Simulation summary

At the SevenNet-l3i5 (machine-learned potential) level, Fe7InN2 in Fm-3m shows a ΔH_f of 0.01 eV per atom.